Simulation summary

| Compound | Space group | Theory | Result |
|---|---|---|---|
| LiTl₂PaSe₄ | No. 10 | r2SCAN shifted to the HSE06 gap+SOC | theoretical absorption threshold measured from the band-gap energy 0.87 eV; energy at which direct absorption first reaches 10 per micrometre 2.69 eV; direct-transition absorption coefficient α(589 nm) 1.3 per μm; ideal solar cell efficiency for a 0.5 μm thick absorber with direct absorption only 10.9 % |
| Ra₂MnZn₂As₂O₂ | No. 139 | r2SCAN meta-GGA | principal EFG component V_zz at the Zn site -0.48 ×10²¹ V/m²; Zn quadrupolar asymmetry parameter η_Q 0.00; Zn quadrupolar coupling constant C_Q (absolute value) 1.42 MHz; highest nuclear quadrupole resonance frequency of zinc 0.427 MHz; principal EFG component V_zz at the As site 0.64 ×10²¹ V/m²; As quadrupolar asymmetry parameter η_Q 0.00 |
| Ti₃Pd₄Cu₂ | No. 15 | r2SCAN meta-GGA | principal EFG component V_zz at the Cu site 1.96 ×10²¹ V/m²; Cu quadrupolar asymmetry parameter η_Q 0.79; Cu quadrupolar coupling constant C_Q (absolute value) 10.4 MHz; highest nuclear quadrupole resonance frequency of copper 5.73 MHz |
| RhPd₄ | No. 166 | r2SCAN meta-GGA | mean atomic volume 15 Å3/atom |
| Y₆AuS₅ | No. 12 | r2SCAN meta-GGA | mean atomic volume 22 Å3/atom |
| DyRh₃C | No. 221 | r2SCAN meta-GGA | elastic shear modulus 83.3 GPa; Young's modulus of elasticity 222 GPa; Poisson ratio 0.33; mass per unit volume 11.3 g/cm^3; bulk modulus 216 GPa; A^U 0.01 |
| CuAu₂Zn₈ | No. 12 | r2SCAN meta-GGA | DOS at E_F with SOC 0.25 per eV per atom |
| SrPdGe₂ | No. 63 | r2SCAN meta-GGA | intensity reflection coefficient at 450 nm 39 %; intensity reflection coefficient at 550 nm 44 %; intensity reflection coefficient at 633 nm 48 %; intensity reflection coefficient at 650 nm 49 % |
| LaMgZn₂ | No. 225 | r2SCAN meta-GGA | abs. cross section per particle volume (small sphere in water, 400–700 nm) 15 μm²/μm³; abs. cross section per particle volume (small sphere in water, 700–1350 nm) 4.0 μm²/μm³ |
| MnPtSbO6 | Pc | r2SCAN+U | Mn 3d PDOS per atom integrated over occupied states 4.9; occupied Mn 3d band center relative to the valence band maximum -4.16 eV; Pt 5d PDOS per atom integrated over occupied states 7.6; occupied Pt 5d band center relative to the valence band maximum -4.21 eV; Sb 5s PDOS per atom integrated over occupied states 0.7; occupied Sb 5s band center relative to the valence band maximum -9.42 eV |
| NaTl₂AsF₆ | No. 225 | r2SCAN meta-GGA | principal EFG component V_zz at the Na site 0.00 ×10²¹ V/m²; principal EFG component V_zz at the Tl site 0.00 ×10²¹ V/m²; principal EFG component V_zz at the As site 0.00 ×10²¹ V/m²; principal EFG component V_zz at the F site 6.73 ×10²¹ V/m²; F quadrupolar asymmetry parameter η_Q 0.00 |
| Pd₁₄AuSb | No. 38 | r2SCAN meta-GGA | principal EFG component V_zz at the Sb site 9.62 ×10²¹ V/m²; Sb quadrupolar asymmetry parameter η_Q 0.20; Sb quadrupolar coupling constant C_Q (absolute value) 126 MHz; highest nuclear quadrupole resonance frequency of antimony 37.6 MHz |